Calculated properties

crystal  symmetry  functional  energy of formation [eV/atom]  measured
TiNb2  P-3m1  r²SCAN  0.0  -
Ba4Zr3TiO12  I4mm  HSE06  -3.4  -
molybdenum hemicarbide  Pbcn  r²SCAN  -0.1  formation enthalpy -52.3 kJ/mol, or -0.181 eV/atom (orthorhombic, 298 K)
LaSm2Th4N7  P1  r²SCAN  -1.7  -
ordered Mg0.25Zn0.75Sb  Pc  r²SCAN+rVV10  -0.1  -
MgMnGe  Pnma  r²SCAN  -0.2  -
Mg3H4O  R-3m  r²SCAN+rVV10  -0.9  -
Sr2La2CdZnTl2  P-4m2  r²SCAN  -0.4  -